Task: estimate the DFT-PBEsol result for WO3 in Pbcm.
Answer: lowest optical phonon at the zone centre (negative if imaginary) -25.40 cm⁻¹

Q: What does DFT-PBEsol give for PbSi3Ge4 in R3m?
A: The lowest optical phonon at the zone centre (negative if imaginary) is 30.97 cm⁻¹.